First-principles data

1. tetragonal Cu4As [I4/m], +1.2% strain applied along the [110] axis: hybrid DFT (HSE06) density of states within about 0.2 eV of the Fermi energy 0.242 states/eV per atom, strain energy 0.449 meV/atom, σ (uniaxial, tension positive) 0.826 GPa